crystal; case; method; remark; result
a-HfO2 (6.7 OH/nm²); reaction Hf(NEtMe)4 → Hf(NEtMe)3* + NEtMe* (Hf(NEtMe)4 = tetrakis(ethylmethylamido)hafnium), 1.19 nm² of surface per supercell; r2SCAN+rVV10; "not checked against measurements; one patch of a glass that a learned potential made"; reaction energy (from the separated reactants to the adsorbed products) -1.00 eV
clean TiN(100); "reaction [C6H6N]* + Ru(cymene)(chd) → [C6H6N]Ru(cymene)* + chd (Ru(cymene)(chd) = (1,3-cyclohexadiene)(p-cymene)ruthenium) at a full inhibitor layer of aniline (bound by aniline → C6H6N* + ½ H2; 4.5 per nm²), less one molecule per cell,, 1.78 nm² of surface per supercell"; r2SCAN+rVV10; not checked against measurements; reaction energy (from the separated reactants to the separated products) 1.94 eV